Simulation summary

formula; case; theory; remark; reactant Ead (negative for exothermic adsorption) [eV]
α-cristobalite SiO2(101) with 4.9 single silanols per nm²; "reaction O-GaEt2* + H2O2 → O-GaEt(OOH)* + C2H6 (co-reactant's ligand exchange; following O-H* + GaEt3 → O-GaEt2* + C2H6; the grafted Ga is bonded to one O and one OH of the surface), 1.63 nm² cell"; RPBE//r2SCAN+rVV10; "not checked against measurements; includes a rearrangement of the surface"; -0.38